CuZr$_{4}$Ge in P4/mcc / r2SCAN / absorption cross section per particle volume (C$_{abs}$/V) for a small sphere immersed in water, 400 to 700 nm: 17 μm²/μm³ / absorption cross section per particle volume (C$_{abs}$/V) for a small sphere immersed in water, 700 to 1350 nm: 5.3 μm²/μm³
InNiTeO$_{6}$ in P4$_{2}$nm / r2SCAN+U / average Ni Bader charge: 1.53 e / average In Bader charge: 2.05 e / average Te Bader charge: 3.42 e / average O Bader charge: -1.17 e
PtFe$_{4}$Zr in F$\bar{4}$3m / r2SCAN / magnetic moment on the zirconium atom: -0.49 Bohr magnetons / magnetic moment on the iron atom: 2.67 Bohr magnetons / magnetic moment on the platinum atom: 0.35 Bohr magnetons
Ba2OS in Cmc21 / r2SCAN+rVV10 shifted to the HSE06 gap / long-wavelength index of refraction: 1.99 / optical dielectric constant: 3.97 / optical constant n at 589 nm: 2.07 / static electronic birefringence: 0.025 / Δn at 589 nm: 0.039 / ν$_{d}$: 17
CoFeV$_{6}$ in Pm$\bar{3}$ / r2SCAN / unscreened Drude plasma frequency ħω_p: 3.28 eV / energy of the lowest-lying plasmon: 11.68 eV / negative of the ratio of the real to the imaginary part of the permittivity at 633 nm: 0.29 / α$_{s}$ (opaque sample): 31 % / luminous transmittance of a 10 nm thick film: 11 % / average interband ε₂ between 800 and 2500 nm: 75
Y$_{6}$C$_{3}$Te in P2$_{1}$/m / r2SCAN / d ln μ/d ln V of the magnetic moment μ: 0.98 / bulk modulus (K): 75.2 GPa
Y6TeSe3S2 in C2/m / r2SCAN / CIELAB lightness: 78 / colour parameter a*: 0.00 / b*: 34 / CIE 1976 a,b chroma: 34
Li2Nb2OsIrGa2 in P-4m2, 189Os Mössbauer spectrum / r2SCAN / Os isomer shift relative to a ¹⁸⁹Ir source: -0.89 mm/s